Computed values

monoclinic Bi1 Pt2 in C2/m, No. 12 by DFT (r2SCAN) => plasma frequency 4.89 eV, root-mean-square Fermi velocity 6.14 ×10⁵ m/s, ρ0λ product 13.3 ×10⁻¹⁶ Ω m², ωp,min 4.19 eV, largest intraband plasma frequency 5.38 eV, product of resistivity and electron mean free path along the most favourable axis 11.3 ×10⁻¹⁶ Ω m²
Ag6Au5Sb in C2/m by DFT (r2SCAN) => volume 18.0 A^3/atom
CsNaSi2O5 in Pna21 by hybrid DFT (HSE06) => calculated bandgap energy 6.34 eV
trigonal Ca1 S16 Ti8 in P-3m1, No. 164 by r²SCAN+rVV10 => interband imaginary permittivity ε″ at 0.5 eV 0.50, interband imaginary permittivity ε″ at 0.75 eV 0.48, interband imaginary permittivity ε″ at 1 eV 6.7, interband imaginary permittivity ε″ at 1.25 eV 6.7, interband imaginary permittivity ε″ at 1.5 eV 7.4, interband imaginary permittivity ε″ at 2 eV 11
tetragonal As4 Ge2 Sn1 in P-42m, No. 111 by r²SCAN+rVV10 shifted to the HSE06 gap => calculated E_onset − Eg 0.60 eV, E_onset (direct absorption, α = 10/μm) 1.61 eV, α at 589 nm (direct transitions only) 30 per μm, photovoltaic efficiency limit of a 0.5 μm film from direct optical transitions 10.6 %
cubic Ag3 F12 Na4 Rb1 in Im-3, No. 204 by DFT (r2SCAN) => Fermi-level DOS projected onto Ag 4d orbitals (per eV per Ag atom) 2.26, Fermi-level DOS projected onto F 2p orbitals (per eV per F atom) 0.68
tetragonal Cd1 Cs1 Sb1 in P4/nmm, No. 129 by r²SCAN+rVV10 => enthalpy of formation -0.54 eV per atom
monoclinic As3 Ge1 Na1 in P21/m, No. 11 by r²SCAN+rVV10 => magnitude of CQ(Ge) 50.0 MHz, highest ν_NQR(Ge) 8.33 MHz
monoclinic Ba1 Ge1 O8 V2 in C2/m, No. 12 by DFT (r2SCAN) => ⟨V_Bader⟩(Ba) 25.3 Å3, ⟨V_Bader⟩(Ge) 5.9 Å3, ⟨V_Bader⟩(V) 7.6 Å3, ⟨V_Bader⟩(O) 15.9 Å3
monoclinic Ni1 Sn1 Sr1 in C2/m, No. 12 by DFT (r2SCAN) => 44 component of the elastic stiffness tensor in Voigt notation 26.4 GPa, 55 component of the elastic stiffness tensor in Voigt notation 15.3 GPa, 66 component of the elastic stiffness tensor in Voigt notation 30.8 GPa, 15 component of the elastic stiffness tensor in Voigt notation 10.5 GPa, 25 component of the elastic stiffness tensor in Voigt notation 10.9 GPa, 35 component of the elastic stiffness tensor in Voigt notation -4.2 GPa
monoclinic Bi1 Ca1 O3 in P21/c, No. 14 by DFT (r2SCAN) => me* (14° from a*) 0.42 m₀, effective mass of electrons along the crystallographic b axis 0.60 m₀, conduction-band effective mass at 14° from the c axis 1.3 m₀
UBe13 in Fm-3c by DFT (r2SCAN) => ⟨V_Bader⟩(U) 20.7 Å3, ⟨V_Bader⟩(Be) 8.7 Å3
dittmarite-type KMnPO4·H2O by r²SCAN+U => electron effective mass along [100] 0.47 m₀, me* along c 0.47 m₀, effective mass of electrons along the crystallographic b axis 0.51 m₀
spinel Y2MgTe4 by r²SCAN+rVV10 => Vzz at the Y nucleus 1.22 ×10²¹ V/m², η of the EFG at Y 0.00, Vzz at the Mg nucleus 0.00 ×10²¹ V/m², Vzz at the Te nucleus 10.0 ×10²¹ V/m², η of the EFG at Te 0.00
orthorhombic Fe1 Se3 Tl1 U1 in Cmcm, No. 63 by r²SCAN+rVV10 => magnetization 0.074 T, spin polarisation at the Fermi level -100 %
hexagonal Al6 Ca1 Pd4 in P-6m2, No. 187 by DFT (r2SCAN) => R(450 nm) 52 %, R(550 nm) 65 %, R(633 nm) 72 %, R(650 nm) 73 %
triclinic Mn5 Nb1 O24 P6 in P1, No. 1 by r²SCAN+U => average electron effective mass 2.60 m₀
monoclinic As1 Hg3 I3 in Pm, No. 6 by r²SCAN + spin-orbit coupling => hole-band spin splitting 10 meV, spin-splitting coefficient αVB 0.95 eV Å, conduction-band spin splitting 11 meV, spin-splitting coefficient α for conduction electrons 0.83 eV Å
orthorhombic Ga1 Ir1 Zr1 in Pnma, No. 62 by DFT (r2SCAN) => nearest-neighbour Ir–Ga distance 2.53 Å, nearest-neighbour Zr–Ir distance 2.65 Å
TlAg2AsS4 in I222 by DFT (r2SCAN) => ⟨V_Bader⟩(Tl) 28.7 Å3, ⟨V_Bader⟩(Ag) 21.6 Å3, ⟨V_Bader⟩(As) 14.3 Å3, ⟨V_Bader⟩(S) 26.2 Å3
MnCr2WO8 in Cmmm by r²SCAN+U => bulk modulus B 230 GPa
CrFe5 in C2/m by DFT (r2SCAN) => density of states at the Fermi level 0.55 per eV per atom
tetragonal Mn1 O6 Sn1 Ti1 in P42nm, No. 102 by r²SCAN+U shifted to the HSE06 gap => calculated E_onset − Eg 0.70 eV, E_onset (direct absorption, α = 10/μm) 3.67 eV, α at 589 nm (direct transitions only) 0.00 per μm, photovoltaic efficiency limit of a 0.5 μm film from direct optical transitions 2.6 %
monoclinic As2 S3 Si1 Y6 in C2/m, No. 12 by DFT (r2SCAN) => mean imaginary part of the interband dielectric function from 800 to 2500 nm 2.1